Q: What does DFT-r2SCAN give for interstitial Fe in monoclinic HfO2 (P21/c) (net spin 2 μB at charge 0 and 1 μB at charge -1) (remark: from an extrapolated curve; such values missed their lab check)?
A: The relaxation energy in charge state -1, from the equilibrium geometry of charge state 0 is 1.16 eV and the HR factor, q = -1, starting at the q = 0 geometry is 40.

Task: estimate the DFT-r2SCAN result for Os on Ge's site in rutile GeO2 (P42/mnm) (net spin 3 μB at charge +1 and 2 μB at charge 0) (remark: the spin is unsure; such values missed their lab check).
Answer: relaxation energy in charge state +1, from the equilibrium geometry of charge state 0 0.66 eV, HR factor, q = +1, starting at the q = 0 geometry 9.4, accepting-mode phonon energy ħΩ for charge state +1, along the +1/0 configuration coordinate 58 meV, relaxation energy in charge state 0, from the equilibrium geometry of charge state +1 0.66 eV, HR factor, q = 0, starting at the q = +1 geometry 9.3 and accepting-mode phonon energy ħΩ for charge state 0, along the +1/0 configuration coordinate 58 meV

Task: estimate the HISS result for a hafnium–vacancy defect pair (Hf_In–V_O) in bixbyite In2O3 (In site, CN = 6 (O), d_avg = 2.19 Å, M = 1 μB (q = +2), 0 μB (q = +1)) (remark: the pair isn't bound at some charges; from an extrapolated curve; such values missed their lab check).
Answer: relaxation energy in charge state +1, from the equilibrium geometry of charge state +2 0.66 eV and HR factor, q = +1, starting at the q = +2 geometry 26

Q: What does DD-r2SCAN give for rhodium on the titanium site (Rh_Ti) in tetragonal SrTiO3 (I4/mcm, No. 140) (overall spin moment 3 μB when the defect charge is +2, 2 μB when it is +1) (remark: depends on the cell's size; may include a distortion of the host itself; such values missed their lab check)?
A: The relaxation energy in charge state +2, from the equilibrium geometry of charge state +1 is 0.76 eV, the HR factor, q = +2, starting at the q = +1 geometry is 16, the accepting-mode phonon energy ħΩ for charge state +2, along the +2/+1 configuration coordinate is 34 meV, the relaxation energy in charge state +1, from the equilibrium geometry of charge state +2 is 0.82 eV, the HR factor, q = +1, starting at the q = +2 geometry is 16 and the accepting-mode phonon energy ħΩ for charge state +1, along the +2/+1 configuration coordinate is 40 meV.

Task: estimate the DFT-r2SCAN result for strontium on the hafnium site (Sr_Hf) in ordered Hf0.5Zr0.5O2 (Pc, No. 7) (overall spin moment 2 μB when the defect charge is +2, 1 μB when it is +1) (remark: the same atoms are lower as another defect; from an extrapolated curve; such values missed their lab check).
Answer: relaxation energy in charge state +2, from the equilibrium geometry of charge state +1 0.86 eV and HR factor, q = +2, starting at the q = +1 geometry 27

Task: estimate the DFT-r2SCAN result for nitrogen on the oxygen site (N_O) in ZrSiO4 (I41/amd, No. 141) (overall spin moment 0 μB when the defect charge is +1, 1 μB when it is 0) (remark: one charge is never the lowest (negative U); the same atoms are lower as another defect; the spin is unsure; a lower electronic state was found; such values missed their lab check).
Answer: relaxation energy in charge state +1, from the equilibrium geometry of charge state 0 1.30 eV and relaxation energy in charge state 0, from the equilibrium geometry of charge state +1 4.36 eV

Q: What does HISS give for boron at an interstitial site (B_i) in cubic diamond (C) (total magnetic moment 0 μB for q = +1 and 1 μB for q = 0, metastable configuration at q = +1) (remark: such values missed their lab check)?
A: The relaxation energy in charge state +1, from the equilibrium geometry of charge state 0 is 0.17 eV, the HR factor, q = +1, starting at the q = 0 geometry is 2.0, the accepting-mode phonon energy ħΩ for charge state +1, along the +1/0 configuration coordinate is 85 meV, the relaxation energy in charge state 0, from the equilibrium geometry of charge state +1 is 0.13 eV, the HR factor, q = 0, starting at the q = +1 geometry is 1.8 and the accepting-mode phonon energy ħΩ for charge state 0, along the +1/0 configuration coordinate is 74 meV.

Task: estimate the DD-r2SCAN result for Ge on Si's site next to Mg on Si's site in 4H-SiC (P63mc) (on the hexagonal site of Si and the quasi-cubic site of Si, net spin 2 μB at charge 0 and 1 μB at charge -1) (remark: the pair isn't bound at some charges; such values missed their lab check).
Answer: relaxation energy in charge state 0, from the equilibrium geometry of charge state -1 0.31 eV, HR factor, q = 0, starting at the q = -1 geometry 4.4, accepting-mode phonon energy ħΩ for charge state 0, along the 0/-1 configuration coordinate 61 meV, relaxation energy in charge state -1, from the equilibrium geometry of charge state 0 0.36 eV, HR factor, q = -1, starting at the q = 0 geometry 4.7 and accepting-mode phonon energy ħΩ for charge state -1, along the 0/-1 configuration coordinate 67 meV

Q: What does DFT-HSE06 give for Cr on Al's site in wurtzite AlN (P63mc) (net spin 4 μB at charge -1 and 5 μB at charge -2) (remark: such values missed their lab check)?
A: The relaxation energy in charge state -1, from the equilibrium geometry of charge state -2 is 0.75 eV, the HR factor, q = -1, starting at the q = -2 geometry is 14, the accepting-mode phonon energy ħΩ for charge state -1, along the -1/-2 configuration coordinate is 45 meV, the relaxation energy in charge state -2, from the equilibrium geometry of charge state -1 is 0.70 eV, the HR factor, q = -2, starting at the q = -1 geometry is 14 and the accepting-mode phonon energy ħΩ for charge state -2, along the -1/-2 configuration coordinate is 41 meV.

Q: What does DD-r2SCAN give for an arsenic–nitrogen defect pair (As_N–N_i) in wurtzite GaN (overall spin moment 1 μB when the defect charge is +2, 0 μB when it is +1) (remark: it has rearranged away from the named sites; one charge is never the lowest (negative U); the pair isn't bound at some charges; such values missed their lab check)?
A: The relaxation energy in charge state +2, from the equilibrium geometry of charge state +1 is 0.61 eV, the HR factor, q = +2, starting at the q = +1 geometry is 15, the accepting-mode phonon energy ħΩ for charge state +2, along the +2/+1 configuration coordinate is 34 meV, the relaxation energy in charge state +1, from the equilibrium geometry of charge state +2 is 0.66 eV, the HR factor, q = +1, starting at the q = +2 geometry is 16 and the accepting-mode phonon energy ħΩ for charge state +1, along the +2/+1 configuration coordinate is 35 meV.

Q: What does HISS give for antimony on the silicon site (Sb_Si) in sinoite (Si2N2O) (overall spin moment 0 μB when the defect charge is -1, 1 μB when it is -2) (remark: one charge is never the lowest (negative U); the same atoms are lower as another defect; such values missed their lab check)?
A: The relaxation energy in charge state -1, from the equilibrium geometry of charge state -2 is 1.84 eV, the HR factor, q = -1, starting at the q = -2 geometry is 59, the accepting-mode phonon energy ħΩ for charge state -1, along the -1/-2 configuration coordinate is 28 meV, the relaxation energy in charge state -2, from the equilibrium geometry of charge state -1 is 1.56 eV, the HR factor, q = -2, starting at the q = -1 geometry is 36 and the accepting-mode phonon energy ħΩ for charge state -2, along the -1/-2 configuration coordinate is 38 meV.

Q: What does HISS give for gold on the gallium site (Au_Ga) in zincblende GaAs (overall spin moment 2 μB when the defect charge is 0, 1 μB when it is -1) (remark: the spin is unsure; such values missed their lab check)?
A: The relaxation energy in charge state 0, from the equilibrium geometry of charge state -1 is 0.13 eV, the HR factor, q = 0, starting at the q = -1 geometry is 11, the accepting-mode phonon energy ħΩ for charge state 0, along the 0/-1 configuration coordinate is 12 meV, the relaxation energy in charge state -1, from the equilibrium geometry of charge state 0 is 0.14 eV, the HR factor, q = -1, starting at the q = 0 geometry is 11 and the accepting-mode phonon energy ħΩ for charge state -1, along the 0/-1 configuration coordinate is 12 meV.